Calculated properties

Calculations on GaTeCl (Pnnm) with DFT-HSE06 yield a computed E_g of 3.0 eV. With DFT-r2SCAN, we obtain for an interstitial H atom in BiPd2Gd5 (I4/mcm, tetragonal) a binding energy of a single interstitial H atom of 0.98 eV, a lattice volume expansion due to a single hydrogen interstitial of 0.1 Å3 and a change in total magnetic moment of the cell on adding one H atom of -0.43 μB. Calculations on K3BO3 (P2_1/c, monoclinic) with r²SCAN+rVV10 yield a total magnetic moment per atom of 0.0 Bohr magnetons per atom. Calculations on the (013) surface of Ho3Ir3Ga8 (Immm) with DFT-r2SCAN yield a surface energy σ of 1.4 J m⁻². With r²SCAN (Freysoldt), we obtain for Ti-doped Y2O3 (isolated dopant, Δμ(O) = −2 eV) a relaxation energy E_rel of the first electron of 0.960 eV, an optical trap depth of the first electron of 2.27 eV and an E_bind of 0.000 eV. Calculations on Ni2SrB2C (I4/mmm, tetragonal) with DFT-r2SCAN yield a crystal density of 5.72 g/cc, an atomization energy per atom of 5.46 eV atom⁻¹ and a density of states at the Fermi level of 0.32 per eV per atom. Calculations on MoB2P4 (P6_3/mmc, hexagonal) with HSE06 with spin-orbit coupling yield a computed E_g of 0.9 eV. Calculations on VNa3O4 (Pnma, orthorhombic) (compare: structure) with RPBE against the same structure yield a ΔE (RPBE) relative to the lower-lying structure in the trial report of 5 meV per atom.